1. Ta$_3$CuAu$_2$Zn$_6$ (Cmmm): BEEF-vdW density of states within about 0.4 eV of the Fermi level 0.389 states/eV per atom, energy of mixing from TaCuZn2 and TaAuZn2 in the P4/mmm structure -5.651 meV/atom
2. SrMgAu$_2$Ga$_2$ (P-3m1), (10-10) face, t$_{film}$ = 7.7 Å: PET-OMat-S (machine-learned potential) surface energy 0.75 J/m²
3. Ta2Te3, neutral Ta vacancy (11-fold site) in a sheet, 30-atom cell: r2SCAN+SOC density of states within about 0.4 eV of the Fermi level 0.372 states/eV per atom
4. Ga$_6$AlSn (P4/mmm): PBEsol+D3(BJ) (remark: doubtful) density of states within about 0.4 eV of the Fermi level 0.476 states/eV per atom
5. Hf$_3$RuZn$_2$ (P4/mmm), (110) face, t$_{film}$ = 6.9 Å: r2SCAN+SOC work function 4.34 eV
6. Mg2IrAl3 (P63/mmc), neutral Al-on-Mg antisite, 36-atom cell, from the pure elements: DFT (PBEsol) defect formation energy 0.42 eV
7. BeCd$_4$S$_5$ (I-4): r2SCAN meta-GGA energy of formation -0.86 eV per atom
8. NaPSe$_3$ (P-1): PET-OMat-S+D3(BJ) (machine-learned potential) energy of formation -0.43 eV per atom
9. PtAl$_4$Si (P4/mmm), V$_{Pt}^{0}$ defect, pure-element reservoirs, 24-atom supercell: HSE06 hybrid DFT (remark: doubtful: it includes the strain energy of another functional's geometry) defect formation energy 5.33 eV
10. tetragonal calcium wolframate, Se$_{W}$ defect, 10% Se-doped: HSE06 hybrid DFT calculated widest gap near the Fermi level 5.876 eV, calculated gap between filled and empty levels 5.876 eV
11. FeCo$_7$Pd$_4$ (P3m1): OFR2 (remark: doubtful: it includes the strain energy of another functional's geometry) energy of formation 0.08 eV per atom
12. Hf2ZrTiO8 (P-42m), neutral Zr interstitial, 24-atom cell: r2SCAN+D3(BJ) calculated widest gap near the Fermi level 2.598 eV, calculated gap between filled and empty levels 1.292 eV
13. MoCoP (Pnma), V$_{P}^{0}$ defect, pure-element reservoirs, 24-atom supercell: HSE06 hybrid DFT (remark: doubtful: it includes the strain energy of another functional's geometry) defect formation energy 4.13 eV
14. In$_3$GaAl$_2$As$_2$P$_4$ (Cm): DFT-LDA (remark: doubtful: it includes the strain energy of another functional's geometry) energy of formation -0.34 eV per atom
15. dittmarite-type KH$_2$MnPO$_5$: DFT (PBEsol) (remark: not the ground state; doubtful: two programs disagree under PBEsol) mean electron mass 4.15 electron masses
16. GaAl$_4$AsSb$_4$ (R3m), (11-20) face, t$_{film}$ = 6.4 Å: vdW-DF-cx calculated band gap 0.15 eV
17. Ge$_2$SbS$_3$ (P2$_1$/m), isolated sheet, 2-layer slab: r2SCAN+rVV10 cleavage energy 0.43 J/m²
18. CaHfV2O8 (I-4m2), (100) surface, 7.0 Å film: HSE06 hybrid DFT calculated smallest direct gap 4.515 eV
19. MgYSc$_4$Se$_8$ (R3m), V$_{Se}^{0}$ defect (next to 4 Sc), 28 atoms/cell: HSE06 hybrid DFT density of states within about 0.4 eV of the Fermi level 0.449 states/eV per atom
20. Cu2ZnSiSe3Te (Cm): DFT (PBEsol) volume 22.0 Å³ per atom
21. BaPd$_2$Sn$_2$ (P4/nmm), (100) face, t$_{film}$ = 9.5 Å: HSE06 hybrid DFT density of states within about 0.2 eV of the Fermi level 0.470 states/eV per atom
22. Zr6IrSn2 (P-62m), As substituting for Sn, 1 in 6: SevenNet-0 (machine-learned potential) substitution energy -1.24 eV
23. Zr$_6$N$_7$Br (P1), closely spaced dopants: r2SCAN meta-GGA shortest distance between the two Br atoms 3.395 Å
24. CaAuInGa (C2/m), (110) face, t$_{film}$ = 8.2 Å: DFT-LDA (remark: doubtful) density of states within about 0.2 eV of the Fermi level 0.468 states/eV per atom